| formula | case | theory | remark | shortest Sb-Sb bond length in the cluster [Å] | minimum distance to surface N atoms [Å] | net Bader charge of the cluster [e] | Σm_Hirshfeld over the cluster atoms (spin only) [Bohr magnetons] | cluster/support interaction energy with the isolated cluster kept at its adsorbed geometry (positive for attraction) [eV] |
|---|---|---|---|---|---|---|---|---|
| a 5-atom Sb cluster on bare β-Si3N4(0001) | lowest flat-lying form | r²SCAN+rVV10 | the surface is metastable, as it has a lower form | 3.01 | 2.08 | 2.21 | 0.7 | 12.71 |